Computed values

Task: estimate the transition-state theory on rev-vdW-DF2//r²SCAN+rVV10 result for the reaction [C2H3O2]* + HfCpCl3 → Cl* + [C2H3O2]Hf(C5H5)Cl2 (HfCpCl3 = trichloro(cyclopentadienyl)hafnium) at a full inhibitor layer of acetic acid (bound by AcOH + OH* → C2H3O2* + H2O; 3.4 per nm²) on a-SiO2 slab with 4.1 surface OH per nm² (surface cell area 1.45 nm², p = 10 Pa) (remark: not checked against measurements; one patch of a glass that a learned potential made; the slab has a lower form; with estimated vibrations).
Answer: Ea for desorption of the gaseous product (Arrhenius, 250 °C) 0.87 eV and log10[k_des(product) (s⁻¹)] at 250 °C 11.5